Simulation summary

monoclinic SnPtS₄ (C2/m, no. 12), 2D sheet, 1 layer by PBE+D3(BJ) => mean nearest-neighbour distance 2.430 Å, vertical distance between the top and bottom atoms 2.828 Å, lattice constant a 3.603 Å, cell parameter along the b axis 6.223 Å